First-principles data

optB88-vdW on rev-vdW-DF2 geometries predicts that an ordered monolayer of the carboxylic acid C3H6O2 (R-COOH → RCOO* + H*, R = ethyl, H* on a surface anion) on alpha-phase Al2O3 with a clean exposed (0001) plane (molecules packed at 3.41 per nm², 2 to a cell) (remark: not checked against measurements; a surface atom has sunk, which raises the work function, and another form may be as low) has a reaction energy per molecule (from the uncoated surface and the gas, negative if favourable) of -2.53 eV.
r2SCAN+rVV10 on rev-vdW-DF2 geometries predicts that an ordered monolayer of the thiol C7H8S (R-SH → RS* + H*, R = benzyl, H* on a surface anion) on HfO2(-111) (monoclinic, clean surface) (molecules packed at 2.29 per nm², 1 to a cell) (remark: not checked against measurements) has a reaction energy per molecule (from the uncoated surface and the gas, negative if favourable) of -2.28 eV.